{"compound": "Nb₂W₂CN", "space_group": "P3m1, no. 156", "method": "HSE06 hybrid DFT", "c33 [GPa]": 508.0, "c44 [GPa]": 131.9, "Poisson's ratio (Hill)": 0.285, "polycrystalline longitudinal sound velocity [km/s]": 6.278, "v_t (polycrystal) [km/s]": 3.440, "θ_D from elastic constants [K]": 486.2}
{"compound": "CaSrNI", "space_group": "P3̄m1, no. 164", "method": "DFT (PBEsol)", "c33 [GPa]": 92.97, "c44 [GPa]": 27.65, "Poisson's ratio (Hill)": 0.247, "polycrystalline longitudinal sound velocity [km/s]": 4.461, "v_t (polycrystal) [km/s]": 2.587, "θ_D from elastic constants [K]": 296.5}
{"compound": "RbCl₂F", "space_group": "P4/mmm, no. 123", "method": "B3LYP", "c33 [GPa]": 50.58, "c44 [GPa]": 0.65, "Poisson's ratio (Hill)": 0.372}
{"compound": "NaLiHfF6", "space_group": "P312", "method": "DFT (PBEsol)", "c33 [GPa]": 91.65, "c44 [GPa]": 33.53, "Poisson's ratio (Hill)": 0.272, "polycrystalline longitudinal sound velocity [km/s]": 4.246, "v_t (polycrystal) [km/s]": 2.376, "θ_D from elastic constants [K]": 339.8}
{"compound": "zinc metasilicate (ZnSiO₃)", "space_group": "R3c, no. 161", "method": "DFT (PBEsol)", "c33 [GPa]": 386.3, "c44 [GPa]": 127.5, "maximum zone-centre vibrational frequency of the computational cell [cm-1]": 811.6, "Poisson's ratio (Hill)": 0.255, "polycrystalline longitudinal sound velocity [km/s]": 8.916, "v_t (polycrystal) [km/s]": 5.111}
{"compound": "Pd3MgCu2", "space_group": "P-3m1", "method": "DFT (PBEsol)", "c33 [GPa]": 281.8, "c44 [GPa]": 54.56, "direction-averaged Drude plasma frequency [eV]": 6.518, "in-plane Drude plasma frequency [eV]": 6.645, "Drude plasma frequency for light polarized along c [eV]": 6.257, "orientation-averaged ρλ product [10⁻¹⁶ Ω m²]": 8.941}
{"compound": "ScCaP", "space_group": "P4/nmm, no. 129", "method": "DFT (PBEsol)", "c33 [GPa]": 111.0, "c44 [GPa]": 45.04, "direction-averaged Drude plasma frequency [eV]": 2.289, "in-plane Drude plasma frequency [eV]": 2.366, "Drude plasma frequency for light polarized along c [eV]": 2.129, "orientation-averaged ρλ product [10⁻¹⁶ Ω m²]": 20.93}
{"compound": "Hf₄C₂SbP", "space_group": "P6̄m2, no. 187", "method": "DFT (PBEsol)", "c33 [GPa]": 313.2, "c44 [GPa]": 132.8, "Poisson's ratio (Hill)": 0.270, "polycrystalline longitudinal sound velocity [km/s]": 5.015, "v_t (polycrystal) [km/s]": 2.816, "θ_D from elastic constants [K]": 371.5}